DFT results

We ran DFT (r2SCAN) on an O atom (bonded to 2 In and 1 Zn; 3.91 Å from the defect) at interstitial H (charge -1; as H on metal; nearest metals In at 1.8 Å, Ga at 2.0 Å, Ga at 2.6 Å, Zn at 2.8 Å and In at 3.4 Å) in amorphous InGaZnO_x (In/Ga/Zn molar ratio 5/1/3) (remark: such values missed their lab check; a learned potential made the glass; usually not the lowest form at this charge) and found that its ¹⁷O quadrupole coupling constant (C_Q) is 3.73 MHz and its EFG asymmetry parameter η is 0.78.

We ran r2SCAN + Landauer transport on the N-doped Σ3 (111)[1-10] coherent twin grain boundary of fcc Cu (interstitial solute, 6.02×10¹⁴ atoms/cm²) (remark: this method missed its lab check on pure metals' clean boundaries; may not be converged) and found that its change in specific resistance relative to the clean grain boundary is 0.937 fΩ m², its specific resistance (resistance × area) is 0.962 fΩ m², its ⟨R⟩, average electron reflection probability is 51.8 % and its areal Landauer conductance is 0.5384 ×10¹⁵ S/m².

We ran rev-vdW-DF2 on the reaction CCCCC* → CCC* + C2* on Ni-terminated δ-Ni2Si(100) (axes b < a < c) (remark: not checked against measurements) and found that its energy of reaction with all species adsorbed separately is 0.33 eV.

We ran detailed balance with unit sticking on rev-vdW-DF2 on CH3 on the mixed aluminum/iridium-terminated IrAl (110) surface (remark: this method missed its lab check on binding energies) and found that its log10 of the rate constant for desorption in s⁻¹ at 200 °C is -4.9, its log10 of the rate constant for desorption in s⁻¹ at 300 °C is -1.4 and its log10 of the rate constant for desorption in s⁻¹ at 400 °C is 1.1.

When Zn and Ti co-doped wurtzite AlN (8.33% and 8.33% of cation sites, respectively) ((0001)-oriented film at +2% biaxial strain, single Al40Zn4Ti4N48 special quasirandom structure, monodomain) is calculated with DFT-PBEsol (remark: the same calculation in r2SCAN+rVV10 missed its lab check), the clamped-film piezoelectric coefficient d33,f along the film normal is 9.70 pm/V.

We ran DFT (r2SCAN) on B1 ZrC (crystal structure from r2SCAN) and found that its average Fermi velocity is 6.89 ×10⁵ m/s.

When Nb4C3 in Pm-3m is calculated with optB88-vdW//rev-vdW-DF2 (remark: not checked against measurements; has imaginary modes), the Gibbs free energy of formation at 200 °C (harmonic approximation) is -0.491 eV atom⁻¹, the Gibbs free energy of formation at 300 °C (harmonic approximation) is -0.491 eV atom⁻¹ and the Gibbs free energy of formation at 400 °C (harmonic approximation) is -0.492 eV atom⁻¹.

We ran DFT (r2SCAN) on slip by [10-1] on (010) in TiSi2 in Cmcm (between atomic planes 1.58 Å apart, axes a < c < b) and found that its length of the slip vector, b is 5.015 Å.

We ran hybrid DFT (HSE06) on a-InGaZnO (In:Ga:Zn = 1:4:1) with one O atom replaced by N (on a threefold O site with Ga neighbors at 1.80, 1.81 and 2.03 Å in the pristine host, Fermi energy at the conduction band edge, with respect to ½N2 and ½O2) (remark: a learned potential made the glass; not checked against measurements, and a related check on crystals missed; one site in one model) and found that its charged-state formation energy (q = -1) is 4.13 eV.

When amorphous Ru50Ta50 with one Ru atom replaced by Na (unweighted average over sites) is calculated with DFT (r2SCAN) (remark: this method missed its lab check; a learned potential made the glass; only 1 site gave a value; sites were chosen for an easy hop of the host's atom), the activation energy offset from ruthenium self-diffusion by vacancy hopping (migration energy difference minus vacancy binding energy) is -1.28 eV.

We ran scalar-relativistic Hartree-Fock on an isolated pair of neutral Co and Lu atoms (lowest electronic state found, head-on collision, by centre-of-mass energy) (remark: not checked against measurements) and found that its minimum interatomic separation R_min in a collision at 10 eV is 1.636 Å, its minimum interatomic separation R_min in a collision at 30 eV is 1.309 Å, its minimum interatomic separation R_min in a collision at 100 eV is 1.048 Å, its minimum interatomic separation R_min in a collision at 300 eV is 0.838 Å, its minimum interatomic separation R_min in a collision at 1000 eV is 0.634 Å and its minimum interatomic separation R_min in a collision at 3000 eV is 0.4605 Å.

We ran r2SCAN-D4/SMD//B3LYP-D4 on the aqueous cleavage of the Si-H bond of Si(OSiH3)(SiH3)(OH)-H (a cluster model of silicon with oxygen) by F⁻ (extra explicit waters: 3, etchant: 1 M, mechanism: associative) (remark: this method missed its lab check) and found that its complexation free energy at 25 °C (reactant complex minus separated reactants) is 18.3 kJ mol⁻¹, its G_rel of the 1st TS (forming Si–F bond, 25 °C, zero at separated reactants) is 31.6 kJ mol⁻¹, its ΔG(separated reactants → intermediate adduct) at 25 °C is 20.5 kJ mol⁻¹, its free-energy change at 25 °C on going from the separated reactants to the second transition state (in which Si–H breaks and 2 H transfers occur) is 47.6 kJ mol⁻¹ and its G(product complex) − G(separated reactants) at 25 °C is -78.2 kJ mol⁻¹.

When an O atom (neighbours Ga at 1.84 Å (which has 3 O), In at 2.12 Å (5 O), In at 2.13 Å (6 O); 2.94 Å from the defect) at an O vacancy (charge 0; the missing O was bonded to 2 Ga and 1 Zn; nearest metals Zn at 1.3 Å, Ga at 1.6 Å, Ga at 1.7 Å, Ga at 3.5 Å and In at 3.8 Å) in low-density a-InGaZnO4 (ρ = 4.75 g/cm³) is calculated with LAK with a full core hole on r2SCAN geometries (remark: such values missed their lab check; a learned potential made the glass), the shift in the O K-edge absorption threshold with respect to the same atom without the defect is -0.38 eV and the centre-of-gravity shift of the O K-edge absorption spectrum with respect to the same atom in the defect-free cell is 0.15 eV.

When gaseous Mo2Cl10 in the saturated vapor over solid Mo2Cl10 (molecular crystal, space group P-1, 1 formula unit per primitive cell) is calculated with rev-vdW-DF2 (remark: this method missed its lab check on differences between like compounds; melting and decomposition are ignored; the crystal has an imaginary mode; the crystal's vibrations may need more k-points; the crystal's electronic state is unsure; this functional's sublimation energies depend on the pseudopotentials), the vapour-phase mole fraction at the temperature where the vapour pressure reaches 1 Torr is 1.1e-05.

When the aqueous cleavage of the Si-O bond of Si(OH)F2-OSiH3 (a cluster model of SiO2) by HF (3 further explicit waters, etchant at 1 mol/L, an alternative to the lowest path found, associative path) is calculated with DLPNO-CCSD(T)/CBS//B3LYP-D4 plus ωB97M-V/SMD solvation (remark: this method missed its lab check), the ΔG‡(25 °C, largest rise from reactants or any earlier minimum) is 46.0 kJ mol⁻¹.

When the abstraction GeCl2(g) + H(g) → GeCl(g) + HCl(g) is calculated with CCSD(T)//ωB97X-D3(BJ) (remark: the same calculation in ωB97M-V missed its lab check on activation energies; its basis overbinds saddles with such heavy atoms, so the barrier is probably too low), the enthalpy of activation at 298 K (doublet pathway, from separated reactants) is -8.8 kJ mol⁻¹.